{"compound": "cubic magnesium monoxide (MgO)", "space_group": "Fm-3m", "system": "pair made of substitutional B on the Mg site and a Mg monovacancy, charge 0, spin 1/2, about Cs symmetry, nucleus: Mg with 6 O at 2.03 to 2.14 Å, 2.14 Å from the atom with the most spin, mean of 2 alike, the lower in isotropic coupling's size of 2 such", "method": "HSE", "remark": "HSE06, which gave the structure, may spread the hole too far", "²⁵Mg quadrupolar coupling constant C_Q [MHz]": -5.08, "η_EFG": 0.47, "spin-up minus spin-down electron count in the atom's Voronoi cell [electrons]": -0.004, "site-projected net spin of s character (PAW sphere) [electrons]": -0.001, "p-orbital spin population in the atom's PAW sphere [electrons]": -0.001, "d-orbital spin population in the atom's PAW sphere [electrons]": -0.001}
{"compound": "V_O near the interfaces of a HfO2/SiO2 bilayer on Si(110)", "system": "0.9 Å into the amorphous HfO2 from interface 2, the first interface of SiO2 with HfO2, total charge +1, reaction: H in the O vacancy → the vacancy + H on a nearby anion", "method": "HSE", "remark": "one path at one site in one model; not checked against measurements", "E_a (forward) [eV]": 3.13}
{"compound": "OH/H-terminated Si0.5Ge0.5(100) (OH on Si and H on Ge of each dimer, alternating sides along the row)", "system": "surface Ge atom (bonded to H and 2 Ge, and to C of the adsorbate; 1.4 Å below the adsorbate-free surface's top heavy atom) beside reacted CO (inserted into a surface Ge-Si bond), coverage 0.82 per nm²", "method": "r2SCAN+rVV10", "remark": "one random arrangement of the alloy; other products may be lower", "interatomic distance between bonded Ge and H atoms [Å]": 1.54, "length of the Ge–Ge bond [Å]": 2.44, "Ge–C bond length to the adsorbate [Å]": 2.03}
{"compound": "hexagonal titanium diboride (TiB2)", "space_group": "P6/mmm", "system": "(10-11)-oriented surface, AlB2-type structure, 16.3 Å slab, relaxed in the 1×1 cell, cut between atomic planes 1.36 Å apart, with B outermost on both sides, for the B atom 0.47 Å below the outermost atom", "method": "r²SCAN", "z − z_bulk (z along the outward surface normal) [Å]": 0.12, "lateral displacement relative to the bulk-terminated position [Å]": 0.02, "partial charge from Bader analysis [e]": -0.60, "nearest-neighbor B-B distance [Å]": 1.704}
{"compound": "cubic hafnium(III) nitride (HfN)", "space_group": "Fm-3m", "system": "random substitution of hafnium by molybdenum, 12.0 per 100 lattice sites, or 24% of the Hf sites", "method": "GGA-PBEsol", "electronic density of states at the Fermi energy, N(E_F) [states/(eV atom)]": 0.24}
{"compound": "solid Sc(C12H19N2)3 (C12H19N2 has SMILES CC(C)N=C(C#CC1CC1)[N-]C(C)C)", "system": "molecular crystal, space group P-1, 2 formula units per primitive cell, hypothetical packing copied from the Ho analogue, an ordered model of a disordered crystal", "method": "PBE0-D4//rev-vdW-DF2", "remark": "the same calculation in rev-vdW-DF2 missed its lab check on differences between like compounds", "static sublimation energy without vibrational contributions [kJ/mol]": 158.7, "enthalpy of sublimation at 298 K, estimated as the static sublimation energy minus 2RT [kJ/mol]": 153.8, "D4 dispersion correction to the static sublimation energy [kJ/mol]": 205.3}
{"compound": "hexagonal gallium mononitride", "system": "pair made of substitutional Cd on the Ga site and substitutional P on the N site, in its lowest form at each charge", "method": "r²SCAN", "remark": "not checked against measurements", "relaxation volume ΔV_rel of the 0 charge state [Å3]": 21.1, "strain derivative of the formation energy in charge state 0 under tensile biaxial strain in the (001) plane [meV/%]": -350, "strain sensitivity of the defect formation energy under [100] uniaxial tensile stress, signed minimum over orientations (q = 0) [meV/%]": -174, "rate of change of the formation energy with uniaxial-stress tensile strain along [100], q = 0, highest value over orientations [meV/%]": -90}
{"compound": "amorphous In-Ga-Zn oxide (In:Ga:Zn = 2:1:3)", "system": "O atom (bonded to 1 Ga and 2 Zn; 2.77 Å from the defect) at an O vacancy holding one H (charge +1; as H on metal; the missing O was bonded to 1 Ga and 3 Zn; nearest metals Zn at 1.8 Å, Zn at 2.0 Å, Zn at 2.3 Å, Ga at 2.9 Å and Zn at 3.4 Å)", "method": "HSE06 on r2SCAN geometries", "remark": "such values missed their lab check; a learned potential made the glass", "C_Q(¹⁷O) [MHz]": 4.31}